r2SCAN ΔSCF on r2SCAN+rVV10 geometries predicts that a surface Zr atom (bonded to 6 O, and to Cl of the adsorbate; 1.3 Å below the adsorbate-free surface's top heavy atom) beside intact adsorbed AlMe2Cl on bare monoclinic ZrO2(-111) (coverage 0.75 per nm²) (remark: its lab check passed, but had no case like this; its calibration, in a metal, may not carry over; less sure for a transition metal in a compound) has a Zr 3d5/2 binding energy (referenced to the vacuum level of the adsorbate-free surface, calibrated to one measured line) of 186.82 eV.